First-principles data

Y₃GaN (Pm3̄m, no. 221) was studied in PBEsol, where its density of states within about 0.2 eV of the Fermi level equals 0.355 states/eV per atom, its shear modulus (Hill average) equals 71.15 GPa, its Young's modulus (Hill average) equals 171.3 GPa, its elastic constant C11 equals 208.7 GPa, its elastic constant C12 equals 40.39 GPa and its elastic constant C44 equals 63.60 GPa.
LaFe₂Al (R3̄m, no. 166) was studied in HSE12s (remark: doubtful: the cell isn't fully relaxed), where its density of states within about 0.2 eV of the Fermi level equals 0.717 states/eV per atom, its spin polarisation near the Fermi level equals -32.38 % and its largest spin moment on one atom equals 3.220 μB.
Within AM05, Zn₃In₂Te₂ (R3̄m, no. 166) is found to have a density of states within about 0.2 eV of the Fermi level of 0.492 states/eV per atom.
Within HSE06, MgGdPtGe₂ (I4̄m2, no. 119) is found to have a density of states within about 0.2 eV of the Fermi level of 0.175 states/eV per atom, a spin polarisation near the Fermi level of -11.11 %, a shear modulus (Hill average) of 59.14 GPa, a Young's modulus (Hill average) of 149.4 GPa, an elastic constant C11 of 168.5 GPa and an elastic constant C12 of 63.93 GPa.
V₂Mn₃Al (Cmmm, no. 65) (-0.8% axial strain in the [100] direction) was studied in r²SCAN+rVV10 (remark: doubtful), where its density of states within about 0.2 eV of the Fermi level equals 0.341 states/eV per atom, its spin polarisation near the Fermi level equals 61.19 % and its largest spin moment on one atom equals 3.114 μB.
Within LDA, PbHg₄S₃Se₂ (C2/m, no. 12) (cell parameters taken from PbCd₄S₃Se₂) is found to have a density of states within about 0.2 eV of the Fermi level of 0.204 states/eV per atom.
Within r2SCAN, PtCu₂Al₂ (Cm, no. 8) is found to have a density of states within about 0.2 eV of the Fermi level of 0.251 states/eV per atom, a Drude plasma energy (mean over directions) of 6.058 eV and a resistivity times mean free path, ρλ (mean over directions) of 12.33 10⁻¹⁶ Ω m².
Within PBEsol+SOC, TaIr (P4/mmm) is found to have a density of states within about 0.2 eV of the Fermi level of 0.758 states/eV per atom, a mean Fermi velocity of 6.085 10⁵ m/s, a shear modulus (Hill average) of 119.5 GPa, a Young's modulus (Hill average) of 316.2 GPa, an elastic constant C11 of 480.3 GPa and an elastic constant C12 of 168.6 GPa.
Mg2Zn3Al (R-3m) (-0.8% biaxial strain in the (0001) plane) was studied in N12, where its density of states within about 0.2 eV of the Fermi level equals 0.323 states/eV per atom, its energy relative to the unstrained cell equals 1.023 meV/atom and its mean in-plane stress, positive in tension equals -0.901 GPa.
PtNi₃ (R3̄m, no. 166) (applied [11̄00]–[0001] shear of +3%) was studied in vdW-DF2, where its density of states within about 0.2 eV of the Fermi level equals 1.698 states/eV per atom, its mean Fermi velocity equals 2.460 10⁵ m/s, its spin polarisation near the Fermi level equals -75.72 %, its largest spin moment on one atom equals 0.706 μB, its energy relative to the unstrained cell equals 2.351 meV/atom and its shear stress equals 1.871 GPa.
NiSn (P6₃/mmc, no. 194) was studied in BEEF-vdW, where its density of states within about 0.2 eV of the Fermi level equals 0.563 states/eV per atom and its mean Fermi velocity equals 6.738 10⁵ m/s.
Co₂Si (Fm3̄m, no. 225) was studied in PBEsol+SOC, where its density of states within about 0.2 eV of the Fermi level equals 1.453 states/eV per atom, its largest spin moment on one atom equals 0.230 μB and its largest orbital moment on one atom, in size equals 0.021 μB.